- BaCoNiAs2 (I-4m2), (100) surface, 6.1 Å film: PBE mean distance to the nearest neighbour 2.493 Å, distance between the film's outermost nuclei 4.541 Å, shortest distance between two atoms 2.230 Å
- Sn2SSe (R-3m), (11-20) surface, 6.3 Å film: PBE mean distance to the nearest neighbour 2.809 Å, distance between the film's outermost nuclei 4.053 Å, shortest distance between two atoms 2.701 Å
- wurtzite InN (P63mc), (10-10) surface, 12.3 Å film: r2SCAN mean distance to the nearest neighbour 2.115 Å, distance between the film's outermost nuclei 10.25 Å, shortest distance between two atoms 2.044 Å
- 1T-tantalum disulfide, 2D sheet, 2 layers: PBE+D3(BJ) mean distance to the nearest neighbour 2.467 Å, height between the outermost atoms 8.884 Å, mean spacing of the layers 5.792 Å
- lanthanum, thin (10$\bar{1}$0)-oriented layer, about 10 Å thick, with Y for the outermost La: PBEsol mean distance to the nearest neighbour 3.463 Å, height between the outermost atoms 6.786 Å, distance from a replaced site to the nearest atom of the rest of the film 3.523 Å
- rhombohedral In$_3$Ga$_2$AsSb$_4$ (R3m), (11$\bar{2}$0) face, 6.8 Å film: PBE mean distance to the nearest neighbour 2.699 Å, distance between the film's outermost nuclei 5.310 Å, shortest distance between two atoms 2.453 Å
- orthorhombic titanium monoselenide (Pnma), (100) face, 6.4 Å film: PBEsol mean distance to the nearest neighbour 2.482 Å, distance between the film's outermost nuclei 6.643 Å, shortest distance between two atoms 2.443 Å
- tetragonal Ba$_2$IrO$_4$ (I4/mmm), (001) face, 19.6 Å film: LDA mean distance to the nearest neighbour 2.184 Å, distance between the film's outermost nuclei 17.12 Å, shortest distance between two atoms 1.981 Å
- rhombohedral lithium orthotellurate (R$\bar{3}$), (10$\bar{1}$1) face, 15.0 Å film: PBE mean distance to the nearest neighbour 1.928 Å, distance between the film's outermost nuclei 13.62 Å, shortest distance between two atoms 1.852 Å
- hexagonal FeCo (P$\bar{6}$m2), (11$\bar{2}$0) face, 6.1 Å film: PBEsol (remark: doubtful) mean distance to the nearest neighbour 2.320 Å, distance between the film's outermost nuclei 4.666 Å, shortest distance between two atoms 2.289 Å
- rhombohedral CdPbSSe (R3m), (11$\bar{2}$0) face, 4.1 Å film: PBEsol mean distance to the nearest neighbour 2.565 Å, distance between the film's outermost nuclei 2.256 Å, shortest distance between two atoms 2.500 Å
- Ti, (0001) film, about 12 Å thick, with Ta for the outermost Ti: PBEsol mean distance to the nearest neighbour 2.853 Å, height between the outermost atoms 9.285 Å, distance from a replaced site to the nearest atom of the rest of the film 2.848 Å
- C14 SrMg$_2$ (P6$_3$/mmc), (10$\bar{1}$0) face, 11.1 Å film: PBEsol mean distance to the nearest neighbour 3.292 Å, distance between the film's outermost nuclei 9.217 Å, shortest distance between two atoms 3.109 Å
- ScGaO3 (R3c), (11-20) surface, 10.5 Å film: PBE mean distance to the nearest neighbour 1.946 Å, distance between the film's outermost nuclei 9.793 Å, shortest distance between two atoms 1.818 Å
- monoclinic Sn$_6$Ge$_3$PbSi$_2$ (C2), (100) face, 6.6 Å film: PBE mean distance to the nearest neighbour 2.709 Å, distance between the film's outermost nuclei 5.222 Å, shortest distance between two atoms 2.654 Å
- orthorhombic La$_4$N$_2$S$_3$ (Pnnm), (100) face, 13.6 Å film: PBE mean distance to the nearest neighbour 2.501 Å, shortest distance between two atoms 2.252 Å
- orthorhombic zirconium diarsenide (Pnma), (001) face, 18.0 Å film: PBEsol mean distance to the nearest neighbour 2.668 Å, distance between the film's outermost nuclei 16.67 Å, shortest distance between two atoms 2.579 Å
- rhombohedral bismuth telluride (R$\bar{3}$m), 2D sheet, 2 layers: PBE+D3(BJ) mean distance to the nearest neighbour 3.098 Å, height between the outermost atoms 17.72 Å, mean spacing of the layers 10.17 Å
- cubic sodium bismuthide, (110) face, 8.1 Å film: PBEsol mean distance to the nearest neighbour 3.161 Å, distance between the film's outermost nuclei 5.793 Å, shortest distance between two atoms 3.106 Å
- MoCo3 (Pm-3m), (111) surface, 4.1 Å film: PBEsol mean distance to the nearest neighbour 2.388 Å, distance between the film's outermost nuclei 1.959 Å, shortest distance between two atoms 2.388 Å
- monoclinic Mo$_6$C$_5$ (C2/m), (110) face, 4.4 Å film: PBE mean distance to the nearest neighbour 2.028 Å, distance between the film's outermost nuclei 3.176 Å, shortest distance between two atoms 1.971 Å
- CuPt-ordered InAs$_{0.5}$Sb$_{0.5}$, (11$\bar{2}$0) face, 6.8 Å film: PBE mean distance to the nearest neighbour 2.721 Å, distance between the film's outermost nuclei 5.268 Å, shortest distance between two atoms 2.651 Å
- orthorhombic WVO$_4$ (Cmmm), (100) face, 13.2 Å film: PBEsol (remark: not the ground state) mean distance to the nearest neighbour 1.881 Å, distance between the film's outermost nuclei 12.75 Å, shortest distance between two atoms 1.749 Å
- nickel monoaluminide, thin (110)-oriented layer, about 12 Å thick, with Cu for the outermost Al: PBE mean distance to the nearest neighbour 2.449 Å, height between the outermost atoms 10.13 Å, distance from a replaced site to the nearest atom of the rest of the film 2.500 Å
- osmium diantimonide, thin (100)-oriented layer, about 9 Å thick, with As for the outermost Sb: PBEsol mean distance to the nearest neighbour 2.479 Å, height between the outermost atoms 7.784 Å, distance from a replaced site to the nearest atom of the rest of the film 2.308 Å
- orthorhombic Nb$_2$V$_2$CN$_3$ (Imm2), (100) face, 4.3 Å film: PBEsol mean distance to the nearest neighbour 1.996 Å, distance between the film's outermost nuclei 2.811 Å, shortest distance between two atoms 1.906 Å
- lanthanum lutetium oxide, thin (11$\bar{2}$0)-oriented layer, about 8 Å thick (on the ordered crystal's own axes), with Sc for the outermost La: PBE mean distance to the nearest neighbour 2.094 Å, height between the outermost atoms 5.817 Å, distance from a replaced site to the nearest atom of the rest of the film 1.984 Å
- trigonal Cu$_2$InAlO$_4$ (P$\bar{3}$m1), (11$\bar{2}$0) face, 6.1 Å film: PBEsol mean distance to the nearest neighbour 1.849 Å, distance between the film's outermost nuclei 5.080 Å, shortest distance between two atoms 1.804 Å
- orthorhombic HfZrTiN$_3$ (Imm2), (010) face, 6.7 Å film: PBEsol mean distance to the nearest neighbour 2.141 Å, distance between the film's outermost nuclei 4.597 Å, shortest distance between two atoms 2.020 Å
- trigonal InAlAsSb (P3m1), (11$\bar{2}$0) face, 8.7 Å film: PBEsol mean distance to the nearest neighbour 2.540 Å, distance between the film's outermost nuclei 7.135 Å, shortest distance between two atoms 2.417 Å
- orthorhombic Hg$_2$GeO$_4$ (Fddd), 2D sheet, 2 layers: PBE+D3(BJ) mean distance to the nearest neighbour 1.851 Å, height between the outermost atoms 5.159 Å, mean spacing of the layers 3.206 Å
- Nb, (111) film, about 8 Å thick, with Ta for the outermost Nb: PBEsol mean distance to the nearest neighbour 2.677 Å, height between the outermost atoms 6.909 Å, distance from a replaced site to the nearest atom of the rest of the film 2.583 Å